- the reaction (CH3)3CNH2* → CH3C(CH2)(CH3)NH2* + H* on Ru(0001) precovered with 1.3 hfac per nm², 1.59 nm² cell, hfac: hexafluoroacetylacetonate: optB88-vdW//rev-vdW-DF2 (remark: the same calculation in rev-vdW-DF2 missed its lab check on clean surfaces' barriers; the clean surface's cell may differ in width) E_TS(covered) − E_TS(clean), both relative to the gas phase -0.75 eV